Formula & Space group & Method & Result \\
\hline
C10H12N4O & No. 13 & r²SCAN+rVV10 & elastic constant C46 0.5 GPa \\
Ni5Cu2Ga2 & C2/m & r2SCAN meta-GGA & elastic constant C44 96.4 GPa; elastic constant C55 113 GPa; elastic constant C66 92.4 GPa; elastic constant C15 -2.8 GPa; elastic constant C25 -9.8 GPa; elastic constant C35 -12.4 GPa \\